Simulation summary

formula; symmetry; system; method; result
orthorhombic W2Ir5Pt; Amm2; 193Ir Mössbauer spectrum; r2SCAN; average Mössbauer isomer shift (IS) referenced to iridium metal 0.30 mm/s
In7Sn2Bi3; P2/m; -; r2SCAN+rVV10; formation energy per atom 0.08 eV/atom
AgBi2SbTe4; P2/m; -; r2SCAN+rVV10; "real permittivity ε′ at 633 nm -18; ε″(633 nm) 34"
cubic Fr2PuBr6; Fm-3m; -; r2SCAN+U; largest magnetic moment from the spin density integrated over an atomic sphere 4.03 Bohr magnetons